Simulation summary

According to RPBE//rev-vdW-DF2, CH$_{3}$C* → CH$_{2}$C* + H* on the Si-terminated TaSi$_{2}$(10$\bar{1}$2) surface (remark: not checked against measurements) has an energy change of the surface reaction, each species adsorbed on its own of 0.33 eV.
At the r2SCAN+SOC + Boltzmann transport with a constant relaxation time level, TaNi2 [I4/mmm] (r2SCAN structure) (remark: the same calculation in r2SCAN missed its lab check on Hall coefficients for a constant mean free path; the lattice has imaginary phonons at 295 K in one or more functionals) shows an ordinary Hall effect (OHE) coefficient in a weak a-axis magnetic field at 295 K (negative for electrons) of 2.66 ×10⁻¹⁰ m³/C, a low-field ordinary R$_{H}$ (295 K, H ∥ c) of 2.17 ×10⁻¹⁰ m³/C and a direction-averaged initial slope dρ_H/dB of the ordinary Hall resistivity at 295 K (negative if electron-like) of 2.50 ×10⁻¹⁰ m³/C.
At the a mean-field microkinetic model on RPBE//rev-vdW-DF2 (worse than guessing on published processes) level, thermal ALD of IrAl on Al/Ir-terminated IrAl(110) from Ir(Me-amd)(CO)2, then AlCl3, then H2 (doses: 10 Pa for 2 s then 100 Pa for 10 s then 100 Pa for 10 s, with 5 s purges, Me-amd: N,N'-dimethylacetamidinate) (remark: this model missed its lab check; growth from the precursor alone may be false; the precursor already loosens a ligand as it lands; the model has no sink for the precursor's carbon, so any that stays limits growth; unlimited, CVD-like growth from an endless supply of gas, off the film's composition, with solid C favoured) shows a net number of Al atoms deposited per unit area per cycle at 200 °C of 0.00 atoms/nm², a net number of Ir atoms deposited per unit area per cycle at 200 °C of 3.9 atoms/nm², a net number of Al atoms deposited per unit area per cycle at 400 °C of 0.00 atoms/nm² and a net number of Ir atoms deposited per unit area per cycle at 400 °C of 430 atoms/nm².
At the a collision-limit estimate on ωB97M(2)//PBE0-D3(BJ) level, the gas-phase reaction Li(tfac) → Li + tfac (tfac: trifluoroacetylacetonato) (remark: not checked against measurements) shows a log10 of the upper limit to the high-pressure-limit rate constant (s⁻¹) at 200 °C of -37.7, a log10 of the upper limit to the high-pressure-limit rate constant (s⁻¹) at 300 °C of -28.1 and a log10 of the upper limit to the high-pressure-limit rate constant (s⁻¹) at 400 °C of -21.4.
At the r2SCAN-D4/SMD//B3LYP-D4 level, HF$_{2}$⁻ attack on Ge(SiH$_{3}$)$_{3}$–H (molecular model of SiGe) in water with rupture of the Ge–H bond (adduct-free direct pathway, 1 M etchant, 3 added explicit waters) (remark: this method missed its lab check; ωB97M-V's barriers for Ge and SiGe are far above those from measured etch rates) shows an overall free-energy barrier ΔG‡ (25 °C, largest climb from the reactants or any earlier minimum) of 127.0 kJ/mol and a log₁₀(k$_{TST}$/s⁻¹) per bond (25 °C, [etchant] = 1 M) of -9.5.
At the RPBE//rev-vdW-DF2 level, an ε-TaN(10$\bar{1}$1) slab with a layer of H adatoms on its N-terminated surface (periodic surface cell of 1.12 square nanometres) (remark: not checked against measurements; lies above a mixture of thinner and denser layers in rev-vdW-DF2) shows an average formation energy per adsorbate at a coverage of 10.7 nm⁻², relative to gas-phase H$_{2}$ of -0.53 eV.
At the ωB97M-V/SMD//B3LYP-D4 with no outer waters and a literature proton hydration energy level, the aqueous acid–base equilibrium [Zr(HPO$_{4}$)(OH)$_{2}$(H$_{2}$O)$_{3}$] ⇌ H⁺ + [Zr(HPO$_{4}$)(OH)$_{3}$(H$_{2}$O)$_{2}$]⁻ (ligand, in any protonation state: phosphate) (remark: this method missed its lab check; the method's mean absolute error on like measurements is 4.1 log units) shows a pK_a at 25 °C of 2.2 and a standard Gibbs free energy of reaction at 25 °C of 12.4 kJ/mol.
At the r2SCAN ΔSCF on HSE06 geometries level, a Ge atom (bonded to 4 O at 1.74 to 1.77 Å; 5.0 Å into the amorphous GeO2 from the interface) in a stack of GeO$_{2}$/Ge(111) (remark: atoms' shifts narrowly missed their lab check; one small model of the interface; includes this model's interface dipole) shows a Ge 2p core-level shift with respect to the mean binding energy in the germanium interior of 2.39 eV.